Task: estimate the DFT (r2SCAN) result for B11 TiAg (P4/nmm).
Answer: K<sub>0</sub> 115 GPa